Calculated properties

NaBeCrF5 (space group C2/c) / r²SCAN+U / volume 12.0 Å³ per atom